Computed values

orthorhombic FePt3Ni4(010) in Immm, no. 71, slab thickness = 3.7 Å by r2SCAN -> surface formation energy 2.31 J m-2
hexagonal Sc2SnN(11-20) in P63/mmc, no. 194, slab thickness = 8.2 Å by r²SCAN+SOC -> surface formation energy 1.51 J m-2
hexagonal RhAl6Ge2(10-10) in P-62m, no. 189, slab thickness = 11.6 Å by HSE06 (remark: doubtful: it includes the strain energy of another functional's geometry) -> surface formation energy 0.81 J m-2
orthorhombic Sr2GdO4(100) in Pbam, no. 55, slab thickness = 12.2 Å by SevenNet-0 (machine-learned potential) -> surface formation energy 0.96 J m-2
tetragonal Nb5Se4(101) in I4/m, no. 87, slab thickness = 12.9 Å by HSE06 (remark: doubtful: it includes the strain energy of another functional's geometry) -> surface formation energy 1.35 J m-2
orthorhombic Zr3MoRu2Si3(010) in Amm2, no. 38, slab thickness = 17.7 Å by PBEsol -> surface formation energy 2.75 J m-2
tetragonal SrMgPdGe2(100) in I-4m2, no. 119, slab thickness = 8.6 Å by PBEsol -> surface formation energy 1.04 J m-2
trigonal Y2SSeH2(11-20) in P-3m1, no. 164, slab thickness = 9.4 Å by HSE06 -> surface formation energy 1.06 J m-2
tetragonal PdAgSn4(101) in P4/mmm, no. 123, slab thickness = 15.1 Å by r2SCAN -> surface formation energy 0.51 J m-2
tetragonal GdScSi(100) in I4/mmm, no. 139, slab thickness = 8.3 Å by SevenNet-l3i5 (machine-learned potential) -> surface formation energy 1.00 J m-2
CoNi2Se4 in C2/m, (001) surface, 5.3 Å film by BEEF-vdW (remark: doubtful: it includes the strain energy of another functional's geometry) -> surface formation energy 0.66 J m-2
double perovskite Ca2AlNbO6(010), slab thickness = 10.8 Å by r²SCAN+D3(BJ) -> surface formation energy 1.80 J m-2